Computed values

Compound; Symmetry; Case; Theory; Remark; ΔE relative to the I4mm configuration [meV/atom]
HfZrTi2As2; Cmmm; -; AM05; doubtful: it includes the strain energy of another functional's geometry; -0.505
Hf3ScGe4Sb4; Amm2; -; SOGGA; doubtful: it includes the strain energy of another functional's geometry; 1.662
Pt2Ni2AgRu3; Amm2; -; hybrid DFT (HSE06); doubtful: it includes the strain energy of another functional's geometry; -78.69
Ta3AgAu; Fmm2; Fmm2 ordering; hybrid DFT (HSE06); doubtful: it includes the strain energy of another functional's geometry; -3.493
KRb3Li4Te4; Amm2; -; DFT (r2SCAN); -; -0.022
Rb2I3BrF2; Pmm2; -; SOGGA; doubtful: it includes the strain energy of another functional's geometry; -6.925
YScZr6Cu4; Amm2; -; SG4; doubtful: it includes the strain energy of another functional's geometry; -0.120
Sc4In3N7; I4/mmm; ordered I4/mmm structure with 38% unlike-atom pairs; DFT-PBEsol; -; -3.072
K4Ca4AsP3; P-1; -; DFT-PBEsol; -; -0.260
Hf4Ag3PdCu4; Pmm2; -; PET-MAD-S 1.6 (machine-learned potential); -; -1.670
BaSrCa4P2Bi2; P4mm; P4mm order with 100% unlike pairs; SevenNet-0 (machine-learned potential); -; 3.532
PdRh3Ni4As2P2; Pmm2; -; SevenNet-l3i5 (machine-learned potential); -; -18.27